Computed values

Q: What does hybrid DFT (HSE06) give for a N-on-Al antisite defect in AlN?
A: The zero phonon line (hole capture at charge -1) is 2.81 eV, the relaxation energy (hole capture at charge -1) is 1.37 eV, the mean phonon energy (hole capture at charge -1) is 65 meV, the lower bound on the Huang Rhys factor (hole capture at charge -1) is 21.0, the classical barrier to nonradiative capture (hole capture at charge -1) is 0.38 eV and the emission peak if radiative (hole capture at charge -1) is 1.44 eV.

Q: What does DFT (r2SCAN) give for SrCaLa$_2$Ir (P4/mmm, #123)?
A: The field gradient Vzz (La) is -7.36 ×10²¹ V/m², the field gradient's asymmetry (La) is 0.44, the quadrupole coupling size (La) is 36.7 MHz and the highest NQR line (La) is 7.70 MHz.

Task: estimate the DFT (r2SCAN) result for KPd2O3 (R-3m).
Answer: electron polaron mass 7.2 m_e and hole polaron mass 4.3 m_e

Q: What does DFT (r2SCAN) give for MnNi2Ir (I-4m2)?
A: The quadrupole coupling size (Ir) is 10.1 MHz and the highest NQR line (Ir) is 5.04 MHz.

Task: estimate the r2SCAN with hybrid band edges result for DyO$_{0.91}$N$_{0.39}$/GaN (remark: a learned potential made the glass; 4f levels left out; this method missed its lab check).
Answer: hole barrier -0.404 eV

Task: estimate the r2SCAN+SOC result for Zr$_2$CrIr$_2$CuAl$_2$ (P$\bar{4}$m2, #115).
Answer: orbital moments (spins along a, Al) -0.002 μB

Task: estimate the r2SCAN+SOC result for MgFeZn (Imma, #74).
Answer: orbital moments (spins along b, Fe) 0.069 μB and orbital moments (spins along c, Fe) 0.064 μB

Task: estimate the DFT (r2SCAN) result for Ir-193 Mossbauer data on La$_2$Ir$_2$In (Immm, #71).
Answer: quadrupole splitting (Ir) 4.55 mm/s, field gradient Vzz (Ir) 26.8 ×10²¹ V/m² and field gradient's asymmetry (Ir) 0.80